First-principles data

Formula, Space group, System, Theory, Remark, Lattice thermal conductivity at 300 K (perpendicular to c) [W/(m K)], Lattice thermal conductivity at 300 K (along c) [W/(m K)]
ZnInGaO4, No. 160, "interstitial Fe, modeled as ordered, net defect charge +3 e, 2S = 5, defects at 1 × 10²⁶ m⁻³, scattering by free carriers omitted", PBEsol (partly with r²SCAN force constants) + T-matrix and Boltzmann transport, "the same calculation in r2SCAN missed its lab check on dopants that give free carriers; the defect's scattering is probably a little low; leaves out scattering by the defect's spin or reorientation; the real, disordered material conducts heat much less well", 15.7, 13.5